DFT results

BaAu<sub>4</sub>Ga [C2/m] by DFT-r2SCAN -> N_5d(E<sub>F</sub>) of Ba in states/(eV·Ba atom) 0.43, N_5d(E<sub>F</sub>) of Au in states/(eV·Au atom) 0.071, N_4s(E<sub>F</sub>) of Ga in states/(eV·Ga atom) 0.098, N_4p(E<sub>F</sub>) of Ga in states/(eV·Ga atom) 0.46
V<sub>5</sub>MnRu<sub>6</sub> [Cmmm] by DFT-r2SCAN -> N_3d(E<sub>F</sub>) of V in states/(eV·V atom) 1.22, N_3d(E<sub>F</sub>) of Mn in states/(eV·Mn atom) 0.20, N_4d(E<sub>F</sub>) of Ru in states/(eV·Ru atom) 0.46
CaPdPt [Imma] by DFT-r2SCAN -> N_3d(E<sub>F</sub>) of Ca in states/(eV·Ca atom) 0.20, N_4d(E<sub>F</sub>) of Pd in states/(eV·Pd atom) 0.54, N_5d(E<sub>F</sub>) of Pt in states/(eV·Pt atom) 0.59
Ca<sub>6</sub>AgZn [I4/mmm] by DFT-r2SCAN -> N_3d(E<sub>F</sub>) of Ca in states/(eV·Ca atom) 0.84, N_4d(E<sub>F</sub>) of Ag in states/(eV·Ag atom) 0.038, N_3d(E<sub>F</sub>) of Zn in states/(eV·Zn atom) 0.006
LaGa<sub>3</sub>Ge [Cmcm] by DFT-r2SCAN -> N_5d(E<sub>F</sub>) of La in states/(eV·La atom) 0.43, N_4f(E<sub>F</sub>) of La in states/(eV·La atom) 0.14, N_4s(E<sub>F</sub>) of Ga in states/(eV·Ga atom) 0.11, N_4p(E<sub>F</sub>) of Ga in states/(eV·Ga atom) 0.18, N_4s(E<sub>F</sub>) of Ge in states/(eV·Ge atom) 0.068, N_4p(E<sub>F</sub>) of Ge in states/(eV·Ge atom) 0.28
LaCu<sub>3</sub>Al<sub>5</sub> [Cmcm] by DFT-r2SCAN -> N_5d(E<sub>F</sub>) of La in states/(eV·La atom) 0.51, N_4f(E<sub>F</sub>) of La in states/(eV·La atom) 0.068, N_3d(E<sub>F</sub>) of Cu in states/(eV·Cu atom) 0.037, N_3p(E<sub>F</sub>) of Al in states/(eV·Al atom) 0.16
Bi<sub>3</sub>SbTe<sub>2</sub> [C2/c] by r2SCAN+rVV10 -> N_6s(E<sub>F</sub>) of Bi in states/(eV·Bi atom) 0.014, N_6p(E<sub>F</sub>) of Bi in states/(eV·Bi atom) 0.96, N_5s(E<sub>F</sub>) of Sb in states/(eV·Sb atom) 0.11, N_5p(E<sub>F</sub>) of Sb in states/(eV·Sb atom) 0.16, N_5s(E<sub>F</sub>) of Te in states/(eV·Te atom) 0.077, N_5p(E<sub>F</sub>) of Te in states/(eV·Te atom) 0.21
Cr<sub>2</sub>RhB<sub>2</sub> [Immm] by DFT-r2SCAN -> N_3d(E<sub>F</sub>) of Cr in states/(eV·Cr atom) 0.68, N_4d(E<sub>F</sub>) of Rh in states/(eV·Rh atom) 0.49, N_2p(E<sub>F</sub>) of B in states/(eV·B atom) 0.13
ScCo2NiB [P4/mmm] by DFT-r2SCAN -> N_3d(E<sub>F</sub>) of Sc in states/(eV·Sc atom) 0.049, N_3d(E<sub>F</sub>) of Co in states/(eV·Co atom) 0.21, N_3d(E<sub>F</sub>) of Ni in states/(eV·Ni atom) 0.078, N_2p(E<sub>F</sub>) of B in states/(eV·B atom) 0.041
Rh<sub>2</sub>ZnSi [Fm-3m] by DFT-r2SCAN -> N_4d(E<sub>F</sub>) of Rh in states/(eV·Rh atom) 0.42, N_3d(E<sub>F</sub>) of Zn in states/(eV·Zn atom) 0.006, N_3p(E<sub>F</sub>) of Si in states/(eV·Si atom) 0.26
kappa-phase Hf<sub>9</sub>W<sub>4</sub>Ni by DFT-r2SCAN -> N_5d(E<sub>F</sub>) of Hf in states/(eV·Hf atom) 0.75, N_5d(E<sub>F</sub>) of W in states/(eV·W atom) 0.72, N_3d(E<sub>F</sub>) of Ni in states/(eV·Ni atom) 0.41
Sr<sub>4</sub>Au<sub>2</sub>O [I4/mmm] by DFT-r2SCAN -> N_4d(E<sub>F</sub>) of Sr in states/(eV·Sr atom) 0.39, N_5d(E<sub>F</sub>) of Au in states/(eV·Au atom) 0.022, N_2p(E<sub>F</sub>) of O in states/(eV·O atom) 0.037
Sn<sub>3</sub>PSe<sub>2</sub> [I4/mmm] by r2SCAN+rVV10 -> N_5s(E<sub>F</sub>) of Sn in states/(eV·Sn atom) 0.16, N_5p(E<sub>F</sub>) of Sn in states/(eV·Sn atom) 0.17, N_3p(E<sub>F</sub>) of P in states/(eV·P atom) 0.50, N_4p(E<sub>F</sub>) of Se in states/(eV·Se atom) 0.22
TaW<sub>7</sub> [Im-3m] by DFT-r2SCAN -> N_5d(E<sub>F</sub>) of Ta in states/(eV·Ta atom) 0.23, N_5d(E<sub>F</sub>) of W in states/(eV·W atom) 0.30
Ca<sub>3</sub>Pa<sub>2</sub>ZrN<sub>6</sub> [C2/m] by DFT-r2SCAN -> N_3d(E<sub>F</sub>) of Ca in states/(eV·Ca atom) 0.36, N_6d(E<sub>F</sub>) of Pa in states/(eV·Pa atom) 0.29, N_5f(E<sub>F</sub>) of Pa in states/(eV·Pa atom) 1.37, N_4d(E<sub>F</sub>) of Zr in states/(eV·Zr atom) 1.07, N_2p(E<sub>F</sub>) of N in states/(eV·N atom) 0.053
Sr<sub>2</sub>GaBi<sub>5</sub> [I4mm] by r2SCAN+rVV10 -> N_4d(E<sub>F</sub>) of Sr in states/(eV·Sr atom) 0.28, N_4s(E<sub>F</sub>) of Ga in states/(eV·Ga atom) 0.095, N_4p(E<sub>F</sub>) of Ga in states/(eV·Ga atom) 0.26, N_6s(E<sub>F</sub>) of Bi in states/(eV·Bi atom) 0.047, N_6p(E<sub>F</sub>) of Bi in states/(eV·Bi atom) 0.58
CaBi<sub>2</sub>NpO<sub>8</sub> [Cmmm] by DFT-r2SCAN -> N_3d(E<sub>F</sub>) of Ca in states/(eV·Ca atom) 0.005, N_6s(E<sub>F</sub>) of Bi in states/(eV·Bi atom) 0.19, N_6p(E<sub>F</sub>) of Bi in states/(eV·Bi atom) 0.011, N_6d(E<sub>F</sub>) of Np in states/(eV·Np atom) 0.027, N_5f(E<sub>F</sub>) of Np in states/(eV·Np atom) 0.36, N_2p(E<sub>F</sub>) of O in states/(eV·O atom) 0.12
YZn<sub>2</sub>Si<sub>2</sub> [I4/mmm] by DFT-r2SCAN -> N_4d(E<sub>F</sub>) of Y in states/(eV·Y atom) 0.53, N_3d(E<sub>F</sub>) of Zn in states/(eV·Zn atom) 0.016, N_3p(E<sub>F</sub>) of Si in states/(eV·Si atom) 0.27
Zr<sub>6</sub>C<sub>2</sub>N [P-31m] by DFT-r2SCAN -> N_4d(E<sub>F</sub>) of Zr in states/(eV·Zr atom) 0.83, N_2p(E<sub>F</sub>) of C in states/(eV·C atom) 0.14, N_2p(E<sub>F</sub>) of N in states/(eV·N atom) 0.095
ZnPt2O6 [P-31m] by DFT-r2SCAN -> N_3d(E<sub>F</sub>) of Zn in states/(eV·Zn atom) 0.042, N_5d(E<sub>F</sub>) of Pt in states/(eV·Pt atom) 0.43, N_2p(E<sub>F</sub>) of O in states/(eV·O atom) 0.32
AlTi<sub>4</sub>S<sub>8</sub> [F-43m] by DFT-r2SCAN -> N_3p(E<sub>F</sub>) of Al in states/(eV·Al atom) 0.026, N_3d(E<sub>F</sub>) of Ti in states/(eV·Ti atom) 0.50, N_3p(E<sub>F</sub>) of S in states/(eV·S atom) 0.036
LaZr<sub>8</sub> [I4/mmm] by DFT-r2SCAN -> N_5d(E<sub>F</sub>) of La in states/(eV·La atom) 1.47, N_4f(E<sub>F</sub>) of La in states/(eV·La atom) 0.17, N_4d(E<sub>F</sub>) of Zr in states/(eV·Zr atom) 1.18
YIrP [I4<sub>1</sub>md] by DFT-r2SCAN -> N_4d(E<sub>F</sub>) of Y in states/(eV·Y atom) 0.46, N_5d(E<sub>F</sub>) of Ir in states/(eV·Ir atom) 0.46, N_3p(E<sub>F</sub>) of P in states/(eV·P atom) 0.29
La2RhPt3Al4 [P-4m2] by DFT-r2SCAN -> N_5d(E<sub>F</sub>) of La in states/(eV·La atom) 0.97, N_4f(E<sub>F</sub>) of La in states/(eV·La atom) 0.10, N_4d(E<sub>F</sub>) of Rh in states/(eV·Rh atom) 0.36, N_5d(E<sub>F</sub>) of Pt in states/(eV·Pt atom) 0.23, N_3p(E<sub>F</sub>) of Al in states/(eV·Al atom) 0.59